{"formula": "bare m-HfO2(001) surface", "case": "Si atom (bonded to 4 H, and to O and Hf of the surface) of intact adsorbed SiH4, adsorption density 0.95 nm⁻²", "xc": "HSE06 ΔSCF on r2SCAN+rVV10 geometries", "remark": "its lab check passed, but had no case like this; the surface is metastable, as it has a lower form; at best metastable, as a reacted form is lower; a bond of the surface opens", "Si 2p3/2 binding energy (referenced to the vacuum level of the adsorbate-free surface, calibrated to one measured line) [eV]": 107.39}
{"formula": "gas-phase oxidative addition Cu(hfac) + H2O → CuH(hfac)(OH)", "case": "hfac: hexafluoroacetylacetonate", "xc": "transition-state theory with Eckart tunneling on r2SCAN-D4//ωB97X-D3(BJ)", "remark": "the same calculation in ωB97M-V missed its lab check on rates; in ωB97M-V at 300 °C it's limited by the product's own Gibbs energy, so only an upper bound; a species has a lower, rearranged form; may be far slower at low pressure", "log10 k at 100 °C (high-pressure limit, k in cm³ molecule⁻¹ s⁻¹)": -19.7, "log10 k at 200 °C (high-pressure limit, k in cm³ molecule⁻¹ s⁻¹)": -18.4, "log10 k at 300 °C (high-pressure limit, k in cm³ molecule⁻¹ s⁻¹)": -17.5, "log10 k at 400 °C (high-pressure limit, k in cm³ molecule⁻¹ s⁻¹)": -16.8}